Computed values

compound & symmetry & system & method & remark & result \\
\hline
ordered Ge$_{0.25}$Si$_{0.75}$ & #115 & substitutional lithium impurity at the silicon site, at the 2g position of the ordered alloy, a site surrounded by 2 Si and 2 Ge atoms at 2.38 Å on average & r2SCAN with HSE06 band edges & this method missed its lab check & max. stable charge state q 0.00 e \\
CHCHCHCHCH* → CHCHCHCHC* + H* on Rh(111) & - & - & harmonic transition-state theory on RPBE//rev-vdW-DF2 & - & log10 of the forward rate coefficient in s⁻¹ at 200 °C 10.2; log10 of the forward rate coefficient in s⁻¹ at 300 °C 10.7; log10 of the forward rate coefficient in s⁻¹ at 400 °C 11.1; log10 k$_{b}$ (s⁻¹ per site, unit coverages) at 300 °C 8.0 \\
gallium zinc oxide (amorphous, 1 Ga per 5 Zn) & - & O atom (of a hydroxyl; neighbours Zn at 1.98 Å (which has 4 O), Zn at 2.02 Å (4 O), Zn at 2.06 Å (4 O); H at 0.970 Å; 0.97 Å from the defect) at interstitial H (charge -1; as a hydroxyl; nearest metals Zn at 2.5 Å, Zn at 2.5 Å, Zn at 2.6 Å, Zn at 2.6 Å and Zn at 3.1 Å) & r2SCAN meta-GGA & not checked against measurements; a learned potential made the glass; metals trap two of the electrons, and in HSE06 such forms are almost never as stable as charge +1; includes a lasting rearrangement of the glass; without the cell's charged background, about 0.2 eV higher per unit of positive charge; with the core hole its sign may differ & initial-state O 1s core-level shift (CLS) from the mean O binding energy in the defect-free film 1.22 eV; initial-state O 1s core-level shift (CLS) from the same atom's binding energy in the pristine structure 1.43 eV \\
the reaction Ru(CH2CHCHCH2)(PhEt)* → Ru(CH2CHCHCH)(PhEt)* + H* on Ru(0001) precovered with 10.1 H per nm² & - & 1.59 nm² cell, PhEt: ethylbenzene & harmonic transition-state theory on r2SCAN+rVV10//rev-vdW-DF2 & the same calculation in rev-vdW-DF2 missed its lab check on clean surfaces' barriers; the barrier may be far too high, as the path may not begin at the reactant's lowest pose; the search may have missed a lower arrangement of the layer; may be too fast, as any rise to the separated fragments isn't counted & log10 of the forward rate coefficient in s⁻¹ at 200 °C 3.2; log10 of the forward rate coefficient in s⁻¹ at 300 °C 4.9; log10 of the forward rate coefficient in s⁻¹ at 400 °C 6.0; log10 of the reactive sticking probability at 300 °C, assuming no blocking by the layer 0.0 \\
monoclinic ZrO$_{2}$ & #14 & pair made of hydrogen at an interstitial site and a substitutional carbon impurity at the oxygen site, charge +1, at a 3-fold site of O, C1 symmetry, local vibrational mode: the 2nd highest of 3, a bend or wag of H across its bond to C & r2SCAN meta-GGA & - & harmonic frequency 1373 1/cm; harmonic vibrational frequency of the deuterated defect (H → D) 1024 1/cm; harmonic frequency with ¹³C substituted for ¹²C at the defect C atom 1370 1/cm; harmonic LVM frequency with one ¹⁶O located 1.50 Å from the defect C replaced by ¹⁸O 1370 1/cm \\
Cu2O(100) with 5.6 bridging OH per nm² (a model of copper's native oxide) & - & reaction O-H* + HfCl4 → O-HfCl3* + HCl at a full inhibitor layer of (dimethylamino)trimethylsilane (bound by SiMe3(NMe2) + H* → SiC3H9* + C2H7N; 2.8 per nm²), 1.43 nm² cell, gas at 10 Pa & transition-state theory on rev-vdW-DF2//r2SCAN+rVV10 & not checked against measurements; from a constrained structure, not a true saddle; the products lie above the transition state; with estimated vibrations & log10(k/s⁻¹) from the adsorbed state at 250 °C -0.7 \\
3C-SiC & #216 & substitutional hafnium impurity at the silicon site, charge state q = 0 & HSE06 (partly with r2SCAN force constants) + T-matrix and Boltzmann transport & the same calculation in r2SCAN missed its lab check; from a small supercell, whose images affect the defect strongly & critical defect density n$_{c}$ for a 10% loss of lattice thermal conductivity (LTC) at 300 K 1.4e+18 cm^-3; critical defect density n$_{c}$ for a 50% loss of lattice thermal conductivity (LTC) at 300 K 3.4e+19 cm^-3 \\
gas-phase DI process e⁻ + FeCl$_{2}$(CO)$_{4}$ → 2e⁻ + FeCl$_{2}$(CO)$_{3}$⁺ + CO & - & - & PBE0-D3(BJ)//ωB97X-D3(BJ) & not checked against measurements; a ground state's spin is unsure & 0 K thermochemical limit for the reaction 9.36 eV \\
gas-phase ion-pair dissociation e⁻ + CH$_{2}$FI → CH$_{2}$F⁺ + I⁻ + e⁻ & - & - & CCSD(T)//ωB97X-D3(BJ) & not checked against measurements & 0 K thermochemical limit for the reaction 8.27 eV \\
an isolated pair of neutral C and Hg atoms & - & lowest electronic state found, spin-unrestricted & scalar-relativistic r2SCAN & - & S² expectation value at an internuclear distance of 1.8 Å 2.01; S² expectation value at an internuclear distance of 2 Å 2.02 \\
ZnGaInO$_{4}$ & #10 & pair made of a zinc-on-gallium antisite defect and a substitutional hafnium impurity at the indium site, Ga and Zn ordered in rows, charge 0, on the In site with 6 O at 2.17 to 2.23 Å, atom: Hf with 7 O at 2.07 to 2.35 Å, part of the defect & r2SCAN meta-GGA & - & net Bader charge on Hf in the ground state 2.65 e \\
MeSH adsorbed on a free monolayer of MoS2 & - & not dissociated, surface concentration 0.72E14 cm-2 & r2SCAN+rVV10 & not checked against measurements & ΔE$_{ads}$ (negative means binding) -0.27 eV \\